{"compound": "Zr2V3W", "space_group": "R-3m", "method": "HISS", "DOS within ~0.4 eV of EF [states/eV per atom]": 1.171}
{"compound": "C54-TiSi2", "system": "Be_Si, 1 in 24", "method": "r2SCAN", "DOS within ~0.4 eV of EF [states/eV per atom]": 0.388}
{"compound": "Ti5Ge3", "space_group": "P63/mcm", "system": "vanadium replacing Ge, 1 in 12", "method": "r2SCAN", "DOS within ~0.4 eV of EF [states/eV per atom]": 0.744}
{"compound": "Ni9Si2Sb", "space_group": "P4/mmm", "system": "Co_Ni (site 2 of 4), 11.1% Co", "method": "r2SCAN", "DOS within ~0.4 eV of EF [states/eV per atom]": 0.681}